Within PBEsol, Mn2FeIr2CoGa2 in P-4m2, No. 115 is found to have a density ρ of 12.47 g cm⁻³, a mean nearest-neighbour distance of 2.526 Å, a cell length a of 4.136 Å, a c-axis length of 5.828 Å and a ⟨dNN⟩ (Mn site, 8-fold coordination) of 2.530 Å.
Within GFN1-xTB (tight binding), In3Ga2BP6 in P3m1, No. 156 (remark: without LO-TO splitting) is found to have a highest phonon wavenumber at q = 0 (without LO–TO splitting) of 625 cm^-1.
Fe3CoPdMn in P3m1, No. 156 was studied in PBEsol, where its modulus of rigidity (Hill average) equals 66.50 GPa, its modulus of elasticity (Hill average) equals 173.4 GPa, its c11 equals 250.4 GPa, its c12 equals 97.85 GPa, its c13 equals 89.09 GPa and its c33 equals 271.2 GPa.
Within HSE12, Mn6C2O in P-421m, No. 113 is found to have a net spin moment of 2.37 μB/atom.